Crystal, Space group, Functional, Remark, Average DOS within approximately ±0.2 eV of the Fermi level [states/eV per atom]
FeNiB2, Pmn21, DFT (PBE), doubtful, 0.273